DFT results

crystal, case, theory, remark, result
reaction of HF with Si(OH)2F–OSi(OH)3 (model compound for SiO2) that cleaves the Si–O linkage in aqueous solution, "1 further explicit water, etchant at 1 mol/L, associative path", ωB97M-V/SMD//B3LYP-D4, this method missed its lab check, "activation free energy at 25 °C (largest rise from the reactants or any earlier minimum) 54.9 kJ mol⁻¹; log10 k (Eyring, per bond, k in s⁻¹, 25 °C, 1 M etchant) 3.2; common logarithm of the per-bond second-order rate constant k2 in L mol⁻¹ s⁻¹ (Eyring theory, 25 °C, infinite dilution) 3.2"
aqueous cleavage of the Si-O bond of Si(OH)3-OB(OH)3⁻ (a cluster model of borosilicate glass) by HO2⁻ (keeping its O-O bond), "3 further explicit waters, etchant at 1 mol/L, an alternative to the lowest path found, associative path", r²SCAN-D4/SMD//B3LYP-D4, this method missed its lab check; continuum solvation is poor at so high a charge, activation free energy at 25 °C (largest rise from the reactants or any earlier minimum) 70.6 kJ mol⁻¹
"aqueous reaction Ti(OH)3-OSi(OH)3 + HF (Ti–O cleavage, Ti silicate cluster model)", "3 further explicit waters, etchant at 1 mol/L, a path on which the metal first binds the new group", r²SCAN-D4/SMD//B3LYP-D4, "this method missed its lab check; the metal has fewer neighbors than in many solids, so may react far more easily than its film; the metal may hold too few waters; ωB97M-V's barriers on metals are below measured ones; forms with a further bridge, which can be much lower, were left out", "activation free energy at 25 °C (largest rise from the reactants or any earlier minimum) 44.0 kJ mol⁻¹; log10 k (Eyring, per bond, k in s⁻¹, 25 °C, 1 M etchant) 5.1"
HCl-mediated Si–N bond cleavage in the Si(NH2)2F-NHSiH3 cluster model of SiN_x in water, "3 further explicit waters, etchant at 1 mol/L, its parts already together, an alternative to the lowest path found, associative path", PBE0-D3(BJ)/SMD//B3LYP-D4, this method missed its lab check; ωB97M-V's Si-N barriers are far below those from measured etch rates, activation free energy at 25 °C (largest rise from the reactants or any earlier minimum) 75.8 kJ mol⁻¹
aqueous cleavage of the Si-O bond of Si(OSiH3)2(CH3)-OSiH3 (a cluster model of a low-k organosilicate) by water (helped by acetic acid), "3 further explicit waters, etchant at 1 mol/L, an alternative to the lowest path found, associative path", ωB97M-V/C-PCM//B3LYP-D4, this method missed its lab check, activation free energy at 25 °C (largest rise from the reactants or any earlier minimum) 114.5 kJ mol⁻¹
"SiH2(OH)–GeH3 + H2O (aqueous Si–Ge cleavage assisted by H3PO4, SiGe cluster model)", "3 further explicit waters, etchant at 1 mol/L, direct path with no adduct", r²SCAN-D4/SMD//B3LYP-D4, this method missed its lab check; ωB97M-V's barriers for Ge and SiGe are far above those from measured etch rates, "activation free energy at 25 °C (largest rise from the reactants or any earlier minimum) 92.9 kJ mol⁻¹; log10 k (Eyring, per bond, k in s⁻¹, 25 °C, 1 M etchant) -3.5"
the aqueous cleavage of the Si-N bond of Si(CH3)3-NHSiH3 (a cluster model of SiCN) by HF with H3PO4, "3 further explicit waters, etchant at 1 mol/L, its parts already together, direct path with no adduct", PBE0-D3(BJ)/SMD//B3LYP-D4, this method missed its lab check; a lower path may exist; ωB97M-V's Si-N barriers are far below those from measured etch rates, activation free energy at 25 °C (largest rise from the reactants or any earlier minimum) 39.7 kJ mol⁻¹; log10(k_Eyring/s⁻¹) per bond at 25 °C with 1 mol/L pre-associated etchant 5.8
combined attack of H3PO4(aq) and H3O⁺(aq) that cleaves the Si–N bond in silicon nitride modeled as the cluster Si(OH)3-NHSiH3, "3 further explicit waters, etchant at 1 mol/L, its parts already together, associative path", PBE0-D3(BJ)/SMD//B3LYP-D4, this method missed its lab check; ωB97M-V's Si-N barriers are far below those from measured etch rates, activation free energy at 25 °C (largest rise from the reactants or any earlier minimum) 36.7 kJ mol⁻¹; log10(k_Eyring/s⁻¹) per bond at 25 °C with 1 mol/L pre-associated etchant 6.4
Si–H bond scission by HF2⁻(aq) in the SiGeSn model cluster Si(SiH3)(SnH3)(OH)–H, "3 further explicit waters, etchant at 1 mol/L, associative path", ωB97M-V/SMD//B3LYP-D4, this method missed its lab check, "activation free energy at 25 °C (largest rise from the reactants or any earlier minimum) 55.7 kJ mol⁻¹; log10 k (Eyring, per bond, k in s⁻¹, 25 °C, 1 M etchant) 3.0; common logarithm of the per-bond second-order rate constant k2 in L mol⁻¹ s⁻¹ (Eyring theory, 25 °C, infinite dilution) 3.0"
"the aqueous cleavage of the Si-Si bond of SiH(OH)-Si on an edge of a ten-atom cage cut from silicon and capped with H, as on a (100) face (a cluster model of silicon) by HF2⁻ with NH4⁺", "3 further explicit waters, etchant at 1 mol/L, its parts already together, associative path", LC-ωPBE-D3(BJ)/SMD//B3LYP-D4, this method missed its lab check, activation free energy at 25 °C (largest rise from the reactants or any earlier minimum) 86.1 kJ mol⁻¹; log10(k_Eyring/s⁻¹) per bond at 25 °C with 1 mol/L pre-associated etchant -2.3
reaction of H3PO4 with Ti(OH)F2–OTi(OH)3 (model compound for TiO2) that cleaves the Ti–O linkage in aqueous solution, "3 further explicit waters, etchant at 1 mol/L, a path on which the metal first binds the new group", ωB97M-V/SMD//B3LYP-D4, "this method missed its lab check; the metal has fewer neighbors than in many solids, so may react far more easily than its film; the metal may hold too few waters; ωB97M-V's barriers on metals are below measured ones; forms with a further bridge, which can be much lower, were left out", "activation free energy at 25 °C (largest rise from the reactants or any earlier minimum) 55.5 kJ mol⁻¹; log10 k (Eyring, per bond, k in s⁻¹, 25 °C, 1 M etchant) 3.1"
rupture of the Si–O bond of Si(OSiH3)2F-OSiH3 (a molecular model of SiO2) on attack by acetic acid in water, "3 further explicit waters, etchant at 1 mol/L, an alternative to the lowest path found, associative path", ωB97M-V/SMD//B3LYP-D4, this method missed its lab check, activation free energy at 25 °C (largest rise from the reactants or any earlier minimum) 76.3 kJ mol⁻¹